Computed values

crystal; space group; theory; result; experiment
Zr2Nb3AlGeSi2; P41; r²SCAN; "theoretical density 6.59 g/cm3; energy relative to the most stable decomposition products 9 meV per atom; E_coh 6.06 eV atom⁻¹; Fermi-level density of states 0.20 per eV per atom"; -
WCrSi; I4/mmm; GGA-PBEsol; "theoretical density 10.28 g/cm3; energy relative to the most stable decomposition products 264 meV per atom; Fermi-level density of states 0.57 per eV per atom"; -
orthorhombic La3Bi5O8I4Cl4; Pmm2, orthorhombic; r2SCAN+rVV10; "theoretical density 7.02 g/cm3; energy relative to the most stable decomposition products 28 meV per atom; E_coh 4.53 eV atom⁻¹"; -
trigonal RuIrZn6; P-3m1, trigonal; r²SCAN; "theoretical density 10.53 g/cm3; energy relative to the most stable decomposition products 40 meV per atom; E_coh 2.97 eV atom⁻¹; Fermi-level density of states 0.39 per eV per atom"; -
monoclinic TlCuZn7Be7S16; Cm, monoclinic; r²SCAN; "theoretical density 3.84 g/cm3; energy relative to the most stable decomposition products 69 meV per atom; E_coh 3.75 eV atom⁻¹"; -
orthorhombic RbCuSe; Pnma, orthorhombic; GGA-PBEsol; "theoretical density 4.67 g/cm3; energy relative to the most stable decomposition products 9 meV per atom"; -
triclinic K8HC13O(OH)7; P-1, triclinic; r2SCAN+rVV10; "theoretical density 2.19 g/cm3; energy relative to the most stable decomposition products 51 meV per atom; E_coh 4.94 eV atom⁻¹"; -
triclinic LiBa7Ir8F48; P1, triclinic; r²SCAN; "theoretical density 6.21 g/cm3; energy relative to the most stable decomposition products 11 meV per atom; E_coh 4.43 eV atom⁻¹; Fermi-level density of states 0.30 per eV per atom"; -
monoclinic MnFeCoSb; P21/m, monoclinic; r²SCAN; "theoretical density 8.17 g/cm3; energy relative to the most stable decomposition products 243 meV per atom; E_coh 3.78 eV atom⁻¹; Fermi-level density of states 0.54 per eV per atom"; -
monoclinic In3Se4S; Cm, monoclinic; r2SCAN+rVV10; "theoretical density 5.35 g/cm3; E_coh 3.30 eV atom⁻¹; Fermi-level density of states 0.33 per eV per atom"; -
orthorhombic calcium scandate; Cmcm, orthorhombic; r²SCAN; "theoretical density 3.89 g/cm3; energy relative to the most stable decomposition products 16 meV per atom; E_coh 6.74 eV atom⁻¹"; CaSc2O4 (Pnma): density = 3.89 g/cm³
rhombohedral HgCdTeSe; R3m, rhombohedral; r2SCAN+rVV10; "theoretical density 6.83 g/cm3; energy relative to the most stable decomposition products 41 meV per atom; E_coh 2.22 eV atom⁻¹"; -
orthorhombic Ba3SnS; Pnma, orthorhombic; r2SCAN+rVV10; "theoretical density 4.52 g/cm3; energy relative to the most stable decomposition products 39 meV per atom; E_coh 4.06 eV atom⁻¹"; -
hexagonal Mg2Ni12P7; P-6, hexagonal; r²SCAN; "theoretical density 6.52 g/cm3; energy relative to the most stable decomposition products -4 meV per atom; E_coh 4.53 eV atom⁻¹; Fermi-level density of states 0.64 per eV per atom"; -
tetragonal Mn5CdSb3; P4/nmm, tetragonal; r²SCAN; "theoretical density 6.92 g/cm3; energy relative to the most stable decomposition products 32 meV per atom; E_coh 2.89 eV atom⁻¹; Fermi-level density of states 0.29 per eV per atom"; -
cubic La3Ga3Ir2O12; Ia-3d, cubic; r²SCAN; "theoretical density 7.66 g/cm3; energy relative to the most stable decomposition products 72 meV per atom; E_coh 5.80 eV atom⁻¹"; -
Pt2PbSn3; Pn-3m; r²SCAN; "theoretical density 11.28 g/cm3; E_coh 4.36 eV atom⁻¹; Fermi-level density of states 0.315 per eV per atom"; -
rhombohedral YBi2Te4; R-3m, rhombohedral; r2SCAN+rVV10; "theoretical density 6.91 g/cm3; energy relative to the most stable decomposition products 136 meV per atom; E_coh 3.39 eV atom⁻¹; Fermi-level density of states 0.56 per eV per atom"; -
orthorhombic Sc2CoNi2Si; Amm2, orthorhombic; r²SCAN; "theoretical density 5.98 g/cm3; energy relative to the most stable decomposition products 9 meV per atom; E_coh 5.10 eV atom⁻¹; Fermi-level density of states 0.53 per eV per atom"; -
tetragonal KAg2VO4; I4/mcm, tetragonal; r2SCAN+rVV10; "theoretical density 4.50 g/cm3; energy relative to the most stable decomposition products 67 meV per atom; E_coh 4.54 eV atom⁻¹"; -
monoclinic (NH4)8(BrO4)(IO4)7; C2, monoclinic; HSE06+D3; theoretical density 3.04 g/cm3; -
orthorhombic Na3LiO2; Ibam, orthorhombic; r²SCAN; "theoretical density 2.41 g/cm3; energy relative to the most stable decomposition products 66 meV per atom; E_coh 3.19 eV atom⁻¹"; -
monoclinic La3ScZrN5; P2/m, monoclinic; r²SCAN; "theoretical density 6.72 g/cm3; E_coh 6.20 eV atom⁻¹; Fermi-level density of states 0.164 per eV per atom"; -
tetragonal Ru3Si4; I4122, tetragonal; r²SCAN; "theoretical density 6.77 g/cm3; energy relative to the most stable decomposition products 227 meV per atom; E_coh 5.77 eV atom⁻¹; Fermi-level density of states 0.55 per eV per atom"; -